First-principles data

* amorphous In-Ga-Zn oxide (In:Ga:Zn = 5:1:6), O atom (bonded to 3 In and 1 Zn; 2.58 Å from the defect) at an O vacancy holding one H (charge -1; as H on metal; the missing O was bonded to 2 In and 1 Ga; nearest metals Ga at 1.6 Å, In at 1.7 Å, In at 2.4 Å, Zn at 3.3 Å and Zn at 3.7 Å): r²SCAN (remark: such values missed their lab check; a learned potential made the glass; it may ionize in a larger cell; metals trap two of the electrons, and in HSE06 such forms are almost never as stable as charge +1) ¹⁷O C_Q 3.61 MHz, asymmetry parameter of the nuclear quadrupole interaction 0.44
* HfF4(100), ligand transfer F* + BF2Cl → Cl* + BF3, which hands Cl to a top Hf atom (originally bonded to 6 F), 1.52 nm² cell: transition-state theory on HSE06-D3(BJ)//r2SCAN+rVV10 (remark: r2SCAN+rVV10 missed its lab check on barriers; the products lie above the transition state) log10 of the rate per vacant site in s⁻¹ for barrier crossing from the gas phase, 1 Torr and 350 °C 4.6
* RuAl(110) with 1.0 F per square nanometre adsorbed on its terrace, etch step *RuF + *F → RuF2(g) (the Ru is an adatom, and takes F from the terrace), 1.00 nm² surface cell: RPBE//r2SCAN+rVV10 (remark: not checked against measurements; its electronic state is in doubt; r2SCAN+rVV10's magnetism here may be an artefact; the open-shell product is less sure; the product is barely a minimum) ΔE<sub>des</sub> of the gaseous product 2.85 eV
* dimolybdenum carbide (Pbcn), B bound to the C vacancy, B in 6-fold Mo coordination: RPBE on rescaled r2SCAN geometries (remark: not checked against measurements) E<sub>b</sub> of interstitial B to the vacancy (no ZPE, E<sub>b</sub> > 0 for attraction) 1.68 eV, B–vacancy binding energy (relative to interstitial B, positive for attraction, with r2SCAN ZPE correction) 1.67 eV
* α-quartz germanium dioxide (P3<sub>1</sub>21), migration of the S interstitial, path: the lowest for long-range travel, charge +2: GGA-PBEsol (remark: a rival form or path lies close; not checked against measurements) migration volume (positive if pressure raises the barrier) -5.1 Å³, ∂E<sub>m</sub>/∂ε<sub>biax</sub> in the (001) plane, tensile strain positive 1 meV/%, minimum strain derivative of the migration barrier over orientations, uniaxial stress along [100] (tensile strain positive) -24 meV/%, largest (most positive) strain coefficient of the migration energy among orientations, under uniaxial tension along [100] 14 meV/%
* electron-induced dipolar dissociation of gaseous SeH(NiPr<sub>2</sub>) into H⁻ and Se(NiPr<sub>2</sub>)⁺: PBE0-D3(BJ)//ωB97X-D3(BJ) (remark: not checked against measurements) thermodynamic energy threshold E<sub>thr</sub> at 0 K 9.27 eV
* gaseous AlMe2(hmds), name: (bis(trimethylsilyl)amido)dimethylaluminium: ωB97M-V without VV10//ωB97X-D3(BJ) (remark: not checked against measurements) orientationally averaged static electronic polarizability 26.4 Å³
* adsorbate-free β-Si<sub>3</sub>N<sub>4</sub>(0001), F atom (bonded to C; F-C 1.39 Å; one of 3 alike) of intact adsorbed hexafluorobutadiene, coverage = 0.67/nm2: r2SCAN on r2SCAN+rVV10 geometries (remark: the surface is metastable, as it has a lower form; at best metastable, as a reacted form is lower) Bader charge on F in the ground state -0.67 e, net Bader charge of the core-ionized fluorine atom, core-hole charge included 0.04 e, increase in the adsorbate's Bader electron population with the core hole (an overestimate of the charge transfer) 0.26, max–min spread in initial-state F 1s chemical shifts among like atoms 0.23 eV
* ligand redistribution WH<sub>2</sub>F<sub>4</sub>(g) + SiH<sub>4</sub>(g) → WH<sub>3</sub>F<sub>3</sub>(g) + SiH<sub>3</sub>F(g): transition-state theory with Eckart tunneling on ωB97M-V//ωB97X-D3(BJ) (remark: not checked against measurements; a structure keeps a stray imaginary mode) log10 rate constant (cm3 molecule-1 s-1, 100 °C, high-P limit) -15.6, log10 rate constant (cm3 molecule-1 s-1, 200 °C, high-P limit) -15.1, log10 rate constant (cm3 molecule-1 s-1, 300 °C, high-P limit) -14.7, log10 rate constant (cm3 molecule-1 s-1, 400 °C, high-P limit) -14.5
* monoclinic ZrO2(010) between TiN(001) electrodes with 5.5 more O per nm², O atom (bonded to 1 Mg at 2.06 Å and 3 Zr at 2.10 to 2.30 Å; bonded to the added Mg; 4.4 Å into the monoclinic ZrO2(010) from the electrode's outer plane) at Mg on Zr's site (3.2 Å into the monoclinic ZrO2(010) from the electrode's outer plane) in a stack: LAK ΔSCF on r2SCAN geometries (remark: atoms' shifts narrowly missed their lab check; one small model of the interface; includes a wider rearrangement of the stack; the shift's zero is unsure by a few tenths of an eV) O 1s XPS chemical shift relative to the average binding energy 3–5.5 Å from the metal electrode in defect-free monoclinic ZrO<sub>2</sub>(010) 0.16 eV
* gallium nitride, Be<sub>Ga</sub>-V<sub>Ga</sub> complex, total magnetic moment 2 μB for q = 0 and 3 μB for q = -1: HISS (remark: the same atoms are lower as another defect; may be a broken-symmetry spin state; the spin is unsure; the carrier changes its orbital on the way; from an extrapolated curve; such barriers missed their lab check, and real ones can be far lower) classical hole capture barrier at charge -1 from the configuration coordinate diagram 0.27 eV
* H interstitial in amorphous In-W-O (In:W = 5:1), N = 165 atoms, sample 2: HISS + transition-state theory with r2SCAN prefactors (remark: a learned potential made the glass; the activation energy is too high, to judge by measurements on In-Ga-Zn oxides) diffusion activation energy of the defect (charge state +1, 100–400 °C) 1.64 eV, log D<sub>0</sub> (base 10, D<sub>0</sub> in cm²/s) from the Arrhenius relation D = D<sub>0</sub> exp(-E<sub>a</sub>/kT), q = +1, 100 to 400 °C -1.2
* low quartz (silica), Ge<sub>Si</sub>-Mg<sub>Si</sub> complex, charge -1, spin 1/2, about C1 symmetry, nucleus: O with 1 Si at 1.61 Å and 1 Mg at 1.92 Å, 2.57 Å from the atom with the most spin: PBEsol on HSE06 geometries (remark: HSE06, which gave the structure, may spread the hole too far) isotropic ¹⁷O hyperfine constant A<sub>iso</sub> -22.4 MHz, anisotropic ¹⁷O hyperfine coupling constant b (A∥ = a + 2b) -53.6 MHz, oxygen-17 quadrupole coupling constant (QCC) -4.93 MHz, N↑ − N↓ in the atom's Voronoi cell 0.358 electrons
* beta-gallium oxide, C<sub>O</sub>-Li<sub>i</sub> complex, charge 0, spin 1/2, on the O site with 4 Ga at a mean 2.01 Å, about C1 symmetry, nucleus: O with 4 Ga at 1.87 to 2.12 Å, 3.09 Å from the atom with the most spin: PBEsol on HSE06 geometries (remark: this charge is never the stable one) isotropic ¹⁷O hyperfine constant A<sub>iso</sub> -16.0 MHz, anisotropic ¹⁷O hyperfine coupling constant b (A∥ = a + 2b) -7.24 MHz, oxygen-17 quadrupole coupling constant (QCC) -2.31 MHz, N↑ − N↓ in the atom's Voronoi cell 0.046 electrons
* α-alumina, point defect W<sub>Al</sub>, total magnetic moment 3 μB for q = 0 and 2 μB for q = -1: r²SCAN (remark: a lower state was found; such barriers missed their lab check, and real ones can be far lower) classical e⁻ capture barrier (CCD curve crossing, q<sub>initial</sub> = 0) 0.05 eV, Marcus barrier for electron capture in charge state 0 0.06 eV
* amorphous Ga-Zn-O with Ga:Zn = 1:5, O atom (neighbours Zn at 1.98 Å (which has 4 O), Zn at 2.02 Å (4 O), Zn at 2.10 Å (3 O), Zn at 2.16 Å (4 O), Zn at 2.30 Å (4 O); 2.86 Å from the defect) at an O vacancy (charge 0; the missing O was bonded to 4 Zn; nearest metals Zn at 1.5 Å, Zn at 1.5 Å, Zn at 1.9 Å, Zn at 2.4 Å and Zn at 3.4 Å), convolved with a 1 eV broadening function, energies calibrated on the observed peak of ZnO: r2SCAN with half a core hole (remark: such values missed their lab check; a learned potential made the glass) rising-edge energy at 0.25 Mb in the O K-edge absorption spectrum 531.09 eV, center of mass of the O K-edge XAS spectrum between 528 and 548 eV 538.59 eV, O K-edge NEXAFS peak position (1st of 3) 534.2 eV, energy position of oxygen K-edge XANES peak 2 of 3 538.1 eV, E<sub>peak</sub> (O K-edge absorption, peak 3 of 3) 546.9 eV
* amorphous SiO<sub>2</sub> with an orthorhombic Hf<sub>0.5</sub>Zr<sub>0.5</sub>O<sub>2</sub>(100) overlayer, O atom (bonded to 1 O at 1.46 Å, 2 Hf at 2.10 to 2.29 Å and 1 Zr at 2.21 Å; 2.5 Å from the defect's centre; 2.1 Å into the orthorhombic Hf0.5Zr0.5O2 from the interface) at an O vacancy with added 2 F (charge +2; 0.3 Å into the orthorhombic Hf0.5Zr0.5O2 from the interface) in a stack: PBEsol ΔSCF on HSE06 geometries (remark: atoms' shifts narrowly missed their lab check; one small model of the interface; the alloy is an ordered stand-in; the defect has rebonded away from its first site; a final state kept from drawing electrons into an empty level) defect-induced shift in the O 1s binding energy of the same atom 3.22 eV, O 1s core-level shift in the initial-state approximation, with respect to the same atom in the absence of the defect 2.97 eV, final-state contribution to the O 1s core-level shift relative to the same atom without the defect 0.25 eV
* ordered In<sub>0.5</sub>Al<sub>0.5</sub>P (P-4m2), point defect Mn<sub>i</sub>: HSE (remark: a lower state may be missing; this method missed its lab check on levels) zero-phonon energy for hole capture at a centre of charge +1 1.55 eV, reorganisation energy λ for hole capture by a centre of charge +1 0.13 eV, peak emission energy E<sub>em</sub> for hole capture at charge +1 (if radiative) 1.42 eV, emission linewidth at room temperature for hole capture by the +1 charge state 0.19 eV
* diamond cubic Si (Fd-3m), interstitial Ca, charge 0, spin 1, about C3v symmetry, nucleus: Si with 4 Si at 2.35 to 2.36 Å, 5.97 Å from the atom with the most spin, mean of 6 alike: PBEsol on HSE06 geometries (remark: probably depends on the cell's size; the isotropic part lacks core polarization) A<sub>iso</sub>(²⁹Si) -11.0 MHz, ²⁹Si anisotropic HFCC A<sub>aniso</sub> (A∥ = A<sub>iso</sub> + 2A_aniso) -0.20 MHz
* cubic diamond (carbon), Si<sub>C</sub>-V<sub>C</sub> complex, charge 0, spin 1, about D3d symmetry, nucleus: C with 4 C at 1.54 to 1.56 Å, 1.54 Å from the atom with the most spin, mean of 6 alike: HSE A(¹³C) principal value (smallest in magnitude) -3.07 MHz, intermediate-magnitude principal value of the ¹³C hyperfine tensor -4.43 MHz, principal ¹³C hyperfine coupling constant of largest magnitude -4.52 MHz, core spin-polarisation contribution to the ¹³C Fermi contact term 0.14 MHz
* conversion of adsorbed Ti(CH<sub>3</sub>)Cl<sub>3</sub> and adsorbed AlH<sub>2</sub> into adsorbed Ti(CH<sub>3</sub>)Cl<sub>2</sub> and adsorbed AlH<sub>2</sub>Cl on Al-terminated Al<sub>3</sub>Ti(110): harmonic transition-state theory on optB88-vdW//rev-vdW-DF2 (remark: the same calculation in rev-vdW-DF2 missed its lab check on barriers) log10 k<sub>fwd</sub> (s⁻¹ per site, unit coverages) at 200 °C 8.9, log10 k<sub>fwd</sub> (s⁻¹ per site, unit coverages) at 300 °C 9.6, log10 k<sub>fwd</sub> (s⁻¹ per site, unit coverages) at 400 °C 10.1, log10 of the reverse rate constant in s⁻¹ at 300 °C, per site at unit coverages 10.0
* Si vacancy near the Al<sub>2</sub>O<sub>3</sub>/Si(001) interface, 1.8 Å into the Si from interface 2, the lower (001) face of Si against Al2O3, at a site bonded to 4 Si, Fermi level at the VBM of Si, against Si: r²SCAN (remark: one site in one model; includes a wider rearrangement of the stack; not converged with the cell's size; not checked against measurements) E^f (q = +2) 2.63 eV
* cubic yttrium oxide (Ia-3), Ca<sub>Y</sub>-N<sub>O</sub> complex, charge -1, spin 1/2, on the Y site with 6 O at a mean 2.28 Å, about C1 symmetry, nucleus: N with 3 Y at 2.27 to 2.34 Å and 1 Ca at 2.51 Å, part of the defect and with the most spin: DD-PBE0 on HSE06 geometries a<sub>iso</sub>(¹⁴N) 12.3 MHz, ¹⁴N anisotropic hyperfine constant b (A∥ = a + 2b) 36.3 MHz, ¹⁴N NQCC 6.57 MHz, N↑ − N↓ in the atom's Voronoi cell 0.882 electrons
* TS3 structure on the Si–O cleavage pathway of Si(OH)<sub>2</sub>F-OSi(OH)<sub>3</sub> (a molecular model of SiO<sub>2</sub>) reacting with H<sub>3</sub>PO<sub>4</sub> in water, 4 further explicit waters, etchant at 1 mol/L, associative path; at this point: Si-O breaks: ωB97M-V/SMD//B3LYP-D4 Wiberg index of the scissile Si–O bond to the leaving group 0.24, IAO atomic charge at the Si centre 1.96 e, leaving-oxygen IAO charge -0.88 e